DFT results

Within ωB97M-V//ωB97X-D3(BJ), NbCl(g) + e⁻ → Nb(g) + Cl⁻(g) (remark: not checked against measurements) is found to have a thermodynamic threshold (T = 0 K) of 0.95 eV. Within transition-state theory on ωB97M(2)//PBE0-D3(BJ), the gas-phase reaction Bi(NHMe)3 → BiH(NHMe)2 + HN=CH2 (remark: not checked against measurements) is found to have a lg(k∞/s⁻¹) at T = 200 °C of -7.8, a lg(k∞/s⁻¹) at T = 300 °C of -4.1 and a lg(k∞/s⁻¹) at T = 400 °C of -1.5. Within HSE06, the V_O–V_O pair in cubic scandia [Ia-3] (lowest-energy structure taken separately for each charge) (remark: the supercell may bias an open shell's anisotropy; not checked against measurements) is found to have a change in charged-state formation energy at E_F = VBM, q = +1, hydrostatic ΔV/V = -1.5% of 5 meV, a change in charged-state formation energy at E_F = VBM, q = +1, hydrostatic ΔV/V = +1.5% of -16 meV, an E_f(ε) − E_f(0) for charge state q = +1 with E_F at the VBM, biaxial strain ε = -2% in the (001) plane, most favorable orientation of 30 meV, an E_f(ε) − E_f(0) for charge state q = +1 with E_F at the VBM, biaxial strain ε = +2% in the (001) plane, most favorable orientation of 19 meV, a formation enthalpy change of the defect in charge state +1 with uniaxial loading along [110] to -1% strain, preferred orientation, Fermi energy at the valence-band edge of -21 meV and a formation enthalpy change of the defect in charge state +1 with uniaxial loading along [110] to +1% strain, preferred orientation, Fermi energy at the valence-band edge of -16 meV. Zr-site Mo in amorphous Ru50Zr50 (sample mean, one value per site) was studied in PBEsol on r2SCAN geometries (remark: not checked against measurements; a learned potential made the glass; only 1 site gave a value), where its ΔE_sub, reference: bulk Mo, bulk Zr equals 1.60 eV. A surface O atom (bonded to H, and to Si of the adsorbate; accepting an H bond from O, donating an H bond to O; 0.9 Å above the adsorbate-free surface's top heavy atom) beside reacted SiF2 (turned into F2HOSi (with OH from the slab, on Si)) on (101) face of alpha-cristobalite SiO2 carrying 4.9 hydroxyls per square nanometre as single silanols (surface coverage 0.61 nm⁻²) was studied in r2SCAN on r2SCAN+rVV10 geometries (remark: other products may be lower), where its net Bader charge of the oxygen atom in the ground state equals -1.48 e and its Bader charge on O in the core-hole state, including the charge of the hole equals -0.87 e. the gas-phase dissociative electron attachment e⁻ + Mo(EtCp)(CO)2 → Mo(CO)2 + EtCp⁻ was studied in r2SCAN-D4//ωB97X-D3(BJ) (remark: not checked against measurements; a ground state's spin is unsure), where its thermodynamic threshold (T = 0 K) equals 2.62 eV. An O atom (bonded to 1 In and 3 Zn; 2.49 Å from the defect) at interstitial H (charge -1; as H on metal; nearest metals Zn at 1.6 Å, Zn at 1.7 Å, In at 2.3 Å, Ga at 3.3 Å and Zn at 3.5 Å) in amorphous InGaZnO4 of low density (5.53 g/cm³) was studied in r2SCAN (remark: such values missed their lab check; a learned potential made the glass; usually not the lowest form at this charge), where its ¹⁷O QCC (C_Q) equals -2.90 MHz and its quadrupolar asymmetry parameter η_Q equals 0.36. Within rev-vdW-DF2 with spin-orbit coupling, a 3-layer stack of H-MoTe2 in AbA BcB AbA stacking (stacking listed bottom to top, anions in uppercase, symmetric dual-gate doping, electronic temperature 300 K, fixed atomic positions) (remark: not checked against measurements) is found to have a fraction of the 2DEG in layer 1 from the bottom at sheet density n_s = 1×10¹³ cm⁻² of 0.31, a fraction of the 2DEG in layer 2 from the bottom at sheet density n_s = 1×10¹³ cm⁻² of 0.38, a fraction of the 2DEG in layer 3 from the bottom at sheet density n_s = 1×10¹³ cm⁻² of 0.31, a fraction of the 2DEG in layer 1 from the bottom at sheet density n_s = 3×10¹³ cm⁻² of 0.33, a fraction of the 2DEG in layer 2 from the bottom at sheet density n_s = 3×10¹³ cm⁻² of 0.34 and a fraction of the 2DEG in layer 3 from the bottom at sheet density n_s = 3×10¹³ cm⁻² of 0.33.